B3LYP-D4/C-PCM run on wet-chemical scission of the organosilicate low-k model compound Si(CH3)(OH)2–OSiH3 at its Si–O bond by two molecules of HF in aqueous medium, reactants plus 3 explicit H2O, preformed etchant complex conc. 1 M, associative mechanism (remark: this method missed its lab check) finished: Gibbs energy rise at 25 °C (between the two points that set ωB97M-V's barrier) = 71.3 kJ/mol
B3LYP-D4/C-PCM run on Si–O bond-breaking reaction in H3PO4-assisted aqueous hydrolysis of a low-k organosilicate, modeled by the Si(CH3)(OH)2-OSiH3 cluster, with 3 extra explicit water molecules and 1 M etchant, via an associative route (remark: this method missed its lab check) finished: Gibbs energy rise at 25 °C (between the two points that set ωB97M-V's barrier) = 96.8 kJ/mol